[transition-state theory on ωB97M-V//r2SCAN+rVV10] amorphous SiO2 surface with an OH density of 4.1 nm⁻², reaction O-H* + HfCl4 → O-HfCl3* + HCl at a full inhibitor layer of tris(dimethylamino)(methyl)silane (bound by SiMe(NMe2)3 + H* → SiC5H15N2* + C2H7N; 1.4 per nm²), 1.45 nm² supercell, gas pressure 10 Pa (remark: not checked against measurements; one patch of a glass that a learned potential made; the slab has a lower form; with estimated vibrations): log10(r_net / s⁻¹) per site at 150 °C, competing reactions neglected = 1.7, log10(r_net / s⁻¹) per site at 250 °C, competing reactions neglected = 1.4, log10(r_net / s⁻¹) per site at 350 °C, competing reactions neglected = 1.2